crystal, symmetry, case, method, remark, result
am-Al2O3 with a surface OH concentration of 7.2 per nm², -, "Al atom (bonded to C and 2 Cl, and to O of the surface) of intact adsorbed AlMeCl2, adsorbed at a surface density of 0.90 × 10¹⁴ per cm²", PBEsol ΔSCF on r2SCAN+rVV10 geometries, "its lab check passed, but had no case like this; one small patch, and a learned potential made the glass; the surface is metastable, as it has a lower form", ΔBE(Al 2p3/2) vs. the substrate peak 0.42 eV
gaseous C2H3F, -, name: fluoroethylene, binary-encounter-Bethe (BEB) theory on Hartree-Fock orbitals with an ωB97M-V threshold, -, peak electron-impact total ionization cross section (TICS) 5.35 Å²
reaction star-C4* → CCC* + C* on Si-terminated IrSi(011) (axes b < a < c), -, star-C4: three bare carbon atoms around a fourth, RPBE//rev-vdW-DF2, not checked against measurements, ΔE_rxn (species adsorbed separately) 0.30 eV
"Mo(110), with half a layer of O in threefold hollows (2×1)", -, "Cl atom (bonded to Mo; one of 2 alike) of intact adsorbed MoO2Cl2, coverage 0.89 per nm²", r2SCAN+rVV10, "partly dissociated, with a bond stretched by over 18%", bonded Cl–Mo distance 2.27 Å; Δz above the uppermost heavy atom of the adsorbate-free surface 2.8 Å
gaseous Ti(SH)2, -, name: bis(sulfanyl)titanium, ωB97M-V//ωB97X-D3(BJ), not checked against measurements, vertical ionization energy 7.76 eV; adiabatic ionization potential 7.56 eV; E(neutral) − E(anion) with both at the neutral equilibrium geometry 1.19 eV
β-Ga2O3, "C2/m, No. 12", "nearest-neighbor N_O–N_O pair, charge -1, spin 1/2, on the O site with 3 Ga at a mean 1.87 Å and the O site with 3 Ga at a mean 1.87 Å, about C2h symmetry, nucleus: O with 4 Ga at 1.88 to 2.15 Å, 2.88 Å from the atom with the most spin, mean of 4 alike", DD-PBE0 on HSE06 geometries, "this charge is never the stable one; the sign means little, as η is near 1", e²qQ/h for ¹⁷O -2.12 MHz
gaseous ZrOCl2⁻, -, "doublet, anion of: dichlorooxozirconium", ωB97X-D3(BJ), -, Zr-O internuclear distance 1.764 Å; zirconium–chlorine distance (centre to ligand) 2.469 Å; Cl-Zr-Cl bond angle 128 deg; ∠Cl–Zr–O 116 deg
"polar Pca2₁ phase of ZrO2 with 12.5 cat.% Al and compensating vacancies on 3.12% of O sites, the Al filling adjacent cation planes perpendicular to b in turn", -, "no applied stress, Zr28Al4O62 model cell, single-domain crystal, axis convention: 1 the longest axis, 3 parallel to P on the fluorite-referenced branch", hybrid DFT (HSE06), not checked against measurements; the polar phase is strongly distorted, second-order elastic constant C44 59 GPa; second-order elastic constant C55 44 GPa; second-order elastic constant C66 78 GPa